Simulation summary

LAK on r²SCAN geometries predicts that a Ga atom (bonded to 4 O; 3.95 Å from the defect) at interstitial H (charge -1; as a hydroxyl; nearest metals Ga at 2.2 Å, Zn at 2.5 Å, Ga at 2.5 Å, Ga at 2.7 Å and Ga at 3.1 Å) in amorphous gallium-zinc oxide (5:1 Ga:Zn) (remark: such values missed their lab check; a learned potential made the glass; metals trap two of the electrons; includes a lasting rearrangement of the glass) has a NQCC C_Q for Ga-71 of -20.7 MHz.
rev-vdW-DF2 predicts that the reaction Ti(N(CH3)2)2Cl2* → Ti(CH3NCH2)(N(CH3)2)Cl2* + H* on Al-terminated Al3Ti(110) precovered with 5.0 C2H5 per nm² (surface cell area 1.4 nm²) (remark: the barrier may be too high, as the path starts above the reactants' lowest state; the program warned about an electronic state; the layer rearranges into a higher form than its reference, and a lower one may exist) has a length of the breaking C-H bond in the transition state of 2.62 Å, a magnitude of the TS imaginary frequency with the slab atoms held fixed of 384 cm^-1 and a zero-point vibrational energy correction to the forward reaction barrier of -0.20 eV.
ωB97M-V//ωB97X-D3(BJ) gives the gas-phase oxidative addition NbCp(CO)3 + H2O → NbHCp(OH)(CO)3 a transmission coefficient κ (Eckart tunneling, highest TS, 100 °C) of 3.4, a transmission coefficient κ (Eckart tunneling, highest TS, 200 °C) of 2.1, a transmission coefficient κ (Eckart tunneling, highest TS, 300 °C) of 1.7 and a transmission coefficient κ (Eckart tunneling, highest TS, 400 °C) of 1.4.
harmonic transition-state theory on r²SCAN+rVV10//rev-vdW-DF2 gives the loss of one N atom from adsorbed N2O to the Rh(111) surface, leaving NO* and N*, at a CH2CHCH2 precoverage of 3.0 per nm² (surface cell area 1.01 nm²) (remark: the same calculation in rev-vdW-DF2 missed its lab check on clean surfaces' barriers; the slab's lower magnetic state isn't used) a decadic logarithm of the forward rate coefficient in s⁻¹ at 200 °C of 10.7, a decadic logarithm of the forward rate coefficient in s⁻¹ at 300 °C of 11.0, a decadic logarithm of the forward rate coefficient in s⁻¹ at 400 °C of 11.2, a log10(k_rev/s⁻¹) at 300 °C, per site at unit coverages of -5.6 and a log10 of the reactive uptake coefficient at 300 °C, excluding site blocking by the layer of 0.0.
r²SCAN+rVV10 on rescaled r²SCAN geometries predicts that F trapped at a vacancy of W in WC (space group P-6m2) (F coordinated by 2 W and 6 C) (remark: not checked against measurements) has a binding energy of interstitial fluorine to the vacancy excluding ZPE (positive for attraction) of 3.47 eV and an E_b(F–vacancy) for interstitial F (positive = bound, incl. r²SCAN ZPE) of 3.50 eV.
rev-vdW-DF2 + harmonic transition-state theory gives O diffusion toward the bulk at the W(100) surface (oxygen at 1.2 atoms per nm², moving from its lowest energy minimum at depths up to 2.15 Å to its lowest at depths of 2.15 to 4.3 Å) (remark: this method missed its lab check) a decadic logarithm of the 200 °C rate coefficient in s⁻¹ of 5.9, a decadic logarithm of the 300 °C rate coefficient in s⁻¹ of 7.1 and a decadic logarithm of the 400 °C rate coefficient in s⁻¹ of 7.9.
r²SCAN molecular dynamics gives one impact of a neutral 25 eV Cl atom on fluorinated monoclinic HfO2(-111), with 18.3 F per nm² (incident along the normal, on a line that passes 1.14 Å from F 1.0 Å above the top and 1.30 Å from Hf 0.5 Å below the top, slab at 0 K, depths below the host's highest atom, negative above it) (remark: one trajectory, not a mean) a projectile depth in the 35.4 fs snapshot of -0.59 Å, a projectile depth in the 41.6 fs snapshot of -0.36 Å, a projectile depth in the 74.3 fs snapshot of -0.55 Å, a projectile depth in the 106.4 fs snapshot of -1.56 Å, a projectile depth in the 152.2 fs snapshot of -2.68 Å and a projectile depth in the 211.3 fs snapshot of -3.66 Å.
r²SCAN on r²SCAN+rVV10 geometries predicts that a C atom (bonded to 3 H and N; one of 6 alike) of intact adsorbed HfCp(NMe2)3 on bare Mo(110) (coverage 0.89 per nm²) (remark: partly dissociated, with a bond stretched by over 18%) has a Bader effective charge of carbon in the ground state of 0.36 e and an initial-state C 1s CLS range over like atoms (max − min) of 0.57 eV.
r²SCAN predicts that a Zn atom (with a share of the trapped electrons; neighbours O at 2.01, 2.14 and 2.19 Å; nearest metal Zn at 2.46 Å; 1.97 Å from the defect) at an O vacancy (charge 0; the missing O was bonded to 4 Zn; nearest metals Zn at 1.7 Å, Zn at 1.8 Å, Zn at 2.0 Å, Zn at 3.1 Å and Zn at 3.3 Å) in amorphous gallium-zinc oxide (1:2 Ga:Zn) (remark: a learned potential made the glass) has a number of s electrons gained within the atom's sphere on introducing the defect of 0.13.
HSE06 on r²SCAN+rVV10 geometries predicts that P21/c-phase ZrO2 with an uncompensated oxygen-vacancy concentration of 1.56% of oxygen sites (epitaxially constrained to the polar phase's +2% biaxially strained (001) plane, in its own most stable orientation, Zr32O63 cell) (remark: not checked against measurements) has an E_HOMO − E_HOMO(polar Pca2_1 film), anion-aligned of -0.09 eV and a CBM position referenced to the CBM of the polar Pca21 film, using anion alignment of -0.05 eV.
HSE gives an N dangling bond (backed by three Ga) with added H near the interface of Si3N4 on GaN(1-100) (0.8 Å into the GaN from interface 1) (remark: one site in one model) a net magnetic moment (spin only) in charge state 0 of 0.00 μB.
RPBE//rev-vdW-DF2 predicts that CH3C(CH3)OH/Pt(111) (remark: the same calculation in rev-vdW-DF2 missed its lab check) has an E_form (ref. CH4(g), H2O(g), H2(g)) of 3.11 eV.
HSE06 ΔSCF on r²SCAN geometries predicts that an O atom (of a hydroxyl; neighbours Ga at 1.86 Å (which has 5 O), Ga at 1.96 Å (6 O); H at 1.014 Å; 1.01 Å from the defect) at an O vacancy holding two H (charge +2; as one H on metal and a hydroxyl; the missing O was bonded to 1 In and 2 Ga; nearest metals Ga at 1.8 Å, Ga at 2.0 Å, In at 2.6 Å, In at 3.3 Å and In at 3.3 Å) in amorphous indium-gallium oxide (2:1 In:Ga) (remark: a learned potential made the glass; includes a lasting rearrangement of the glass; without the cell's charged background, about 0.2 eV higher per unit of positive charge) has an O 1s binding energy relative to the average for oxygen in the defect-free film of 1.28 eV.
DD-PBE0 on HSE06 geometries gives Cr on Ti's site in rutile TiO2 (space group P42/mnm) (charge -1, spin 3/2, about D2h symmetry, nucleus: O with 2 Ti at 1.91 Å and 1 Cr at 1.99 Å, 1.99 Å from the atom with the most spin, mean of 2 alike) an isotropic ¹⁷O HFCC of 3.71 MHz, a ¹⁷O dipolar hyperfine coupling T (A∥ = a_iso + 2T) of 0.43 MHz, a ¹⁷O quadrupole coupling constant of -2.18 MHz and a net spin within the atom's Voronoi cell of 0.011 electrons.
optB86b-vdW on r²SCAN geometries predicts that vacancy-assisted Fe migration in Mo3Si (space group Pm-3n) (occupying the Mo lattice site, associated with a missing Mo atom) has a magnetic moment of Fe in the lowest-energy state of 1.11 μB.
LAK on r²SCAN geometries predicts that a Ga atom (bonded to 4 O and 1 H; to 4 O without the defect; 2.17 Å from the defect) at an O vacancy with one H 3.4 Å away (charge +1; as H on metal; the missing O was bonded to 2 Ga and 1 Zn; the metals nearest to the vacant site are Ga at 1.7 Å, Ga at 2.0 Å, Zn at 2.1 Å, Ga at 3.3 Å and Zn at 3.4 Å) in amorphous Ga-Zn oxide (Ga:Zn = 2:1) (remark: such values missed their lab check; a learned potential made the glass) has a NQCC C_Q for Ga-71 of 22.6 MHz.